First-principles data

NaK2AlF6 (space group Fm-3m, cubic) | WC | ΔEf: -3.18 eV per atom
LaPd2Au4 (space group I4/mmm, tetragonal) | WC (remark: doubtful: it includes the strain energy of another functional's geometry) | ΔEf: -0.51 eV per atom
Au2Ni3Sn2 (space group R-3m, rhombohedral) | MACE-MPA-0 (machine-learned potential) | ΔEf: -0.11 eV per atom
ordered In0.6Ga0.4As0.8P0.2 (space group Cm, monoclinic) | DFT (PBEsol) | ΔEf: -0.23 eV per atom
B5N4P (space group I-4) | LAK (remark: doubtful: it includes the strain energy of another functional's geometry) | ΔEf: -0.73 eV per atom
Cu2AlBSe4 (space group I-4) | AM05 | ΔEf: -0.30 eV per atom
Sr2SbSnAs (space group P21/m) | r²SCAN+D3(BJ) (remark: doubtful: it includes the strain energy of another functional's geometry) | ΔEf: -0.95 eV per atom
WMoRu2 (space group P4/mmm) | DFT (r2SCAN) | ΔEf: 0.08 eV per atom
LuRhF6 (space group R-3, rhombohedral) | BLYP | ΔEf: -2.97 eV per atom
Nb6WAl (space group Pm-3, cubic) | DFT (PBEsol) | ΔEf: -0.12 eV per atom
Al2SnSi3O11 (space group P1, triclinic) | optB88-vdW (remark: doubtful: it includes the strain energy of another functional's geometry) | ΔEf: -2.72 eV per atom
HfSiC2 (space group Cm) | DFT (r2SCAN) | ΔEf: -0.23 eV per atom
VMn2 (space group C2/m, monoclinic) | DFT (LDA) (remark: doubtful: it includes the strain energy of another functional's geometry) | ΔEf: 0.42 eV per atom
Hf2RhAu (space group P4/mmm, tetragonal) | DFT (PBEsol) | ΔEf: -0.63 eV per atom
LaNiAgGa (space group R3m, rhombohedral) | DFT (PBEsol) | ΔEf: -0.36 eV per atom
Nb3V3AlSn (space group R3, rhombohedral) | PET-OMAD-S (machine-learned potential) | ΔEf: -0.12 eV per atom
AgSn3 (space group P4/mmm) | DFT (r2SCAN) | ΔEf: 0.20 eV per atom
TaRuAs (space group F-43m, cubic) | RPA@r²SCAN | ΔEf: -0.48 eV per atom
TaV2W2Mo (space group Amm2) | PET-OMAD-S (machine-learned potential) | ΔEf: -0.07 eV per atom
SrPtH2 (space group R-3m, rhombohedral) | DFT (r2SCAN) | ΔEf: -0.68 eV per atom
rhombohedral cadmium metastannate | DFT (r2SCAN) | ΔEf: -1.67 eV per atom
IrAl3 (space group Pm-3n, cubic) | rVV10 | ΔEf: -0.60 eV per atom
Cs2PdSe2 (space group Immm, orthorhombic) | DFT (PBEsol) | ΔEf: -0.92 eV per atom
ordered HfTe0.25Se0.75 (space group C2, monoclinic) | PET-OMat-S (machine-learned potential) | ΔEf: -0.96 eV per atom
Cu4TiS4 (space group I-42m, tetragonal) | BLYP | ΔEf: -0.67 eV per atom
LaTiAs (space group P4/nmm) | SCAN | ΔEf: -1.04 eV per atom
Bi3SbTe4S2 (space group Pm) | HSE06+D3(BJ) | ΔEf: -0.31 eV per atom
ordered Sr0.75Ca0.25S (space group Cmmm, orthorhombic) | DFT (PBEsol) | ΔEf: -2.20 eV per atom
NaAlTe2 (space group P-3m1) | BEEF-vdW | ΔEf: -0.61 eV per atom
Ge3Sn3S4Se2 (space group P3m1, trigonal) | hybrid DFT (HSE06) (remark: doubtful: it includes the strain energy of another functional's geometry) | ΔEf: -0.21 eV per atom
Sc3N2 (space group P-3m1) | DFT (PBEsol) | ΔEf: -1.70 eV per atom
VMo2N3 (space group R32) | DFT (LDA) | ΔEf: -1.07 eV per atom